Computed values

Compound	Space group	Case	Method	Remark	ΔE_f [eV]
Ca3Ir2B	No. 15	neutral V_B center, 24-site supercell, all Δμ = 0 relative to the elemental phases	r2SCAN-L	doubtful: it includes the strain energy of another functional's geometry	1.26
InGaAl4As6	No. 8	neutral V_As center (site 6 of 6), 36-site supercell, all Δμ = 0 relative to the elemental phases	SevenNet-l3i5 (machine-learned potential)	-	2.28